Calculated properties

R-3 BiI3(0001)/P6_3/mmc MoTe2(0001) was studied in r2SCAN+rVV10, where its W_sep equals 0.228 J m-2, its minimum atom–atom distance between film and substrate equals 3.86 Å and its interface dipole Δ equals -0.0137 eV.

Within r2SCAN+rVV10, R-3m PtCoO2(01-12)/I4/mmm Bi2O2Se(101) (remark: this method failed a lab check: work of separation) is found to have a W_sep of 1.06 J m-2.

Within r2SCAN+rVV10, P4/mmm TiAlN2(001) [rock salt (100)]/P2_1/c As2Se3(010), fit 2 (remark: this method failed a lab check: work of separation) is found to have a W_sep of 1.30 J m-2.

Pm-3m YbIn(100) on P63/mmc Ti2AlC(0001), fit 2 was studied in r2SCAN+rVV10, where its W_sep equals 3.20 J m-2, its minimum atom–atom distance between film and substrate equals 2.81 Å and its work function of YbIn minus that of Ti2AlC equals -0.778 eV.

Pm-3m ScRh3(111)/P6_3/mmc Os(0001) was studied in r2SCAN+rVV10, where its W_sep equals 5.57 J m-2, its minimum atom–atom distance between film and substrate equals 2.64 Å and its work function of ScRh3 minus that of Os equals -1.12 eV.

P4/nmm NaMgAs(001)/I-42d CuGaS2(110) was studied in r2SCAN+rVV10, where its W_sep equals 0.419 J m-2, its minimum atom–atom distance between film and substrate equals 2.51 Å and its interface dipole Δ equals -1.43 eV.

Within r2SCAN+rVV10, I4_1/a BaWO4(101)/Pnma GeS(100) is found to have a W_sep of 0.331 J m-2, a minimum atom–atom distance between film and substrate of 2.92 Å and an interface dipole Δ of -0.557 eV.

Within r2SCAN+rVV10, Fm-3m NbN(100)/P-3m1 Hf2N2S(0001) (remark: this method failed a lab check: work of separation) is found to have a W_sep of 1.98 J m-2.

Within r2SCAN+rVV10, R-3m YOF(0001)/Pnma Ca3SiO(110) is found to have a W_sep of 0.625 J m-2, a minimum atom–atom distance between film and substrate of 2.27 Å and an interface dipole Δ of -0.826 eV.

Pnnm RuP2(010)/R-3c Ga2O3(0001) was studied in r2SCAN+rVV10, where its W_sep equals 0.674 J m-2, its minimum atom–atom distance between film and substrate equals 2.41 Å and its interface dipole Δ equals -0.761 eV.

Within r2SCAN+rVV10, Fm-3m Pb(100) on Pa-3 CuS2(100) is found to have a W_sep of 0.788 J m-2, a minimum atom–atom distance between film and substrate of 2.87 Å and a work function of Pb minus that of CuS2 of -1.46 eV.

Im-3m Nb(110)/Fd-3m ZnAl2O4(110) was studied in r2SCAN+rVV10 (remark: this method failed a lab check: work of separation), where its W_sep equals 2.30 J m-2.

Within r2SCAN+rVV10, Fm-3m Al(111)/P6_3/m Sr3GaN3(0001) (remark: this method failed a lab check: work of separation) is found to have a W_sep of 1.46 J m-2.

Pm-3n Nb3Ge(111)/P-3m1 HfSe2(0001) was studied in r2SCAN+rVV10 (remark: this method failed a lab check: work of separation), where its W_sep equals 1.60 J m-2.

Fm-3m CaS(100)/Fd-3m Ge(100) was studied in r2SCAN+rVV10, where its W_sep equals 0.948 J m-2, its minimum atom–atom distance between film and substrate equals 2.51 Å and its interface dipole Δ equals -1.85 eV.

Within r2SCAN+rVV10, I4/mmm In(101)/R-3m Bi2Te2S(0001) (remark: this method failed a lab check: work of separation) is found to have a W_sep of 0.414 J m-2.